Calculated properties

When Ga₃P₂As [I4̄m2, #119] is calculated with DFT-LDA (remark: doubtful: it includes the strain energy of another functional's geometry), the ΔEf is -0.37 eV per atom.
When Bi₃SbSe₃Te₃ [Pm, #6] is calculated with PBE+D3(BJ), the ΔEf is -0.27 eV per atom.
We ran DFT-LDA on Sb2SeTe2 [R3m] (remark: doubtful: it includes the strain energy of another functional's geometry) and found that its ΔEf is -0.15 eV per atom.
We ran DFT-LDA on TiNiGe₂ [Pmn2₁, #31] (remark: doubtful: it includes the strain energy of another functional's geometry) and found that its ΔEf is -0.40 eV per atom.